Calculated properties

formula; functional; remark; adsorption energy E_ads (negative = bound) [eV]
HBr adsorbed on Al-terminated Al3Ti(110); r2SCAN+rVV10//rev-vdW-DF2; the same calculation in rev-vdW-DF2 missed its lab check; -0.26